Formula & Space group & System & Functional & Remark & Result & lab value \\
\hline
triclinic C$_{34}$H$_{42}$N$_6$NiS$_4$ & P$\bar{1}$ & at 1.5 GPa & r²SCAN+D3(BJ) & - & calculated density 1.537 g/cm3; average distance from each atom to its closest neighbor 1.163 Å; shortest C–neighbor distance in the first coordination shell 1.078 Å; distance from C to its farthest first-shell neighbor 1.460 Å; ΔV/V$_0$ -10.85 % & - \\
In2Te5(II) & C2/c & - & rVV10 & - & formation energy from the elements -0.19 eV atom⁻¹ & In2Te5 (phase not stated): formation enthalpy -175.3 kJ/mol (298.15 K) \\
orthorhombic SSeTeZn$_3$ & Imm2 & -3% strain applied along the [010] axis & r2SCAN & doubtful & directional harmonic mean hole mass ⟨1/m$_h$*⟩⁻¹ 0.290 mₑ & - \\
monoclinic N$_2$STe$_2$Y$_4$ & C2/m & - & SG4 & doubtful: it includes the strain energy of another functional's geometry & formation energy from the elements -1.68 eV atom⁻¹ & - \\
tetragonal As$_3$Ga$_2$In$_3$Sb$_2$ & I$\bar{4}$m2 & - & r2SCAN & - & atomic volume 28.7 Å^3/atom & - \\
orthorhombic Ag$_2$BiIn$_4$S$_4$Sb & C222 & - & PBE0 & - & calculated E$_g$ (direct) 0.564 eV & - \\
orthorhombic AuSnSr$_2$ & Amm2 & - & rev-vdW-DF2 & doubtful: it relaxed to a cell whose proportions differ from the given one's by over 8% & formation energy from the elements -0.68 eV atom⁻¹ & - \\
orthorhombic Al$_2$NiSc & Cmcm & +1.2% strain applied along the [100] axis & PBEsol & - & optical reflectance for 589 nm light 56.02 %; 589 nm refractive index 2.917; k at 589 nm 3.345; 193 nm refractive index 1.185; k at 193 nm 2.431 & - \\
tetragonal Hg$_3$N$_4$W & I$\bar{4}$2m & +2% uniaxial deformation along [001], cell otherwise fixed & PBEsol & - & DOS near E$_F$ (about ±0.2 eV) 0.162 states/eV per atom; strain-induced change in total energy 2.452 meV per atom; longitudinal stress in uniaxial tension (+) or compression (−) 2.846 GPa & - \\
Sc2C & P-3m1 & -0.75% biaxial strain in the (0001) plane & HSE06 & - & atomic volume 17.7 Å^3/atom & - \\
tetragonal InY$_2$Zn$_2$ & P4/mbm & - & HSE06 & doubtful & DOS near E$_F$ (about ±0.2 eV) 0.590 states/eV per atom & - \\
IrNiCu3Al5 & Cm & +1.5% shear strain between [100] and [010] & PBEsol & - & DOS near E$_F$ (about ±0.2 eV) 0.313 states/eV per atom; strain-induced change in total energy 0.761 meV per atom; shear component of the stress tensor 1.181 GPa & - \\